Calculated properties

According to HSE06 hybrid DFT, Cs2AgAuTiS4 in C222 has a calculated direct gap E<sub>g</sub>,dir of 2.844 eV.